Computed values

At the PBE0-D3(BJ)//ωB97X-D3(BJ) level, the entrance complex for the Ti(CH2)Cl3 + H2O abstraction channel of the gas-phase Ti(CH3)Cl3 + OH reaction (doublet spin state) (remark: not checked against measurements) shows a relative enthalpy ΔH at 298 K (isolated reactants taken as zero) of -90.9 kJ/mol. According to HSE06 on r²SCAN+rVV10 geometries, rock-salt GaN co-doped with 4.17 at.% Li and 4.17 at.% P (cation basis) (zero pressure, one Ga44Li2P2N48 SQS) (remark: this method missed its lab check) has a calculated band gap (counting any defect levels) of 2.26 eV. At the r²SCAN+rVV10//rev-vdW-DF2 level, the reaction CH2* + O* → CH* + OH* on Ir(100) (remark: the same calculation in rev-vdW-DF2 missed its lab check; a lower minimum lies just before the saddle) shows an Ea relative to separately adsorbed reactants of 0.56 eV. At the DD-PBE0 on HSE06 geometries level, Cr on Ga's site in wurtzite GaN [P63mc] (charge -1, spin 2, about C3v symmetry, nucleus: Cr with 4 N at 2.02 to 2.10 Å, part of the defect and with the most spin) shows an integrated spin magnetization in the atom's Voronoi volume of 3.582 electrons. According to RPBE//r²SCAN+rVV10, the etch step (*N)2(*NH)SiF + HF(g) → (*N)(*NH)SiF2 + *NH (HF breaking the Si-N back bond (to *N), with a neighbouring group of the surface as the proton's relay) on β-Si3N4(0001) with OH and NH coverages of 6.0 and 6.0 nm⁻² (computational cell spanning 1.50 nm² in the surface plane) (remark: r2SCAN+rVV10 missed its lab check on barriers; a higher saddle may lie on the way; a lower path may exist; the surface is metastable, as it has a lower form) has an activation barrier relative to the adsorbed reactants of 2.54 eV, a transition state energy ETS referenced to the free reactants of 2.24 eV and a backward barrier of 1.34 eV. At the DD-PBE0 on HSE06 geometries level, the W-Mg pair (WHf–MgHf) in HfZrO4 (HZO) [Pc] (polar orthorhombic phase, Hf and Zr in alternate (001) planes, charge -1, spin 1/2, about C1 symmetry, nucleus: Zr with 7 O at 2.02 to 2.26 Å, 3.44 Å from the atom with the most spin) (remark: not checked against measurements; the sign means little, as η is near 1) shows a ⁹¹Zr quadrupole coupling constant CQ of -21.7 MHz. According to PBEsol on HSE06 geometries, N on O's site next to N on O's site in MgO [Fm-3m] (charge +1, spin 1/2, about D2h symmetry, nucleus: O with 6 Mg at 2.06 to 2.15 Å, 3.35 Å from the atom with the most spin, mean of 8 alike) (remark: this charge is never the stable one) has an isotropic ¹⁷O hyperfine constant A_iso of -0.71 MHz, a ¹⁷O dipolar hyperfine coupling T (A∥ = a_iso + 2T) of -0.62 MHz, a ¹⁷O NQCC of -0.68 MHz and an integrated spin magnetization in the atom's Voronoi volume of 0.003 electrons. According to HSE06 on r²SCAN geometries, an O atom (bonded to 3 Ga; 2.78 Å from the defect) at an O vacancy holding one H (charge -1; as H on metal; the missing O was bonded to 3 Ga; nearest metals Ga at 1.8 Å, Ga at 1.8 Å, Ga at 2.0 Å, Ga at 3.3 Å and Ga at 3.6 Å) in amorphous In-Ga mixed oxide with a molar In-to-Ga ratio of 1:5 (remark: such values missed their lab check; a learned potential made the glass; metals trap two of the electrons, and in HSE06 such forms are almost never as stable as charge +1) has a ¹⁷O quadrupolar coupling constant C_Q of 4.74 MHz.